* Bi1 In3 Se6 in P21/m, substitutional Pb impurity at the Bi site, 1 of 4 replaced: r2SCAN+D3(BJ) energy of substitution 0.46 eV
* 2H-MoTe2 in P63/mmc, Ir substituting for Mo, 1 in 8: r2SCAN+rVV10 energy of substitution 1.61 eV
* B1 Cr2 in I4/mcm, substitutional S impurity at the B site, 1 of 8 replaced: PBEsol energy of substitution 0.84 eV
* Cu1 Mo1 in P4/mmm, substitutional vanadium impurity at the Mo site, 1 of 16 replaced: LDA (remark: doubtful: it includes the strain energy of another functional's geometry) energy of substitution -0.33 eV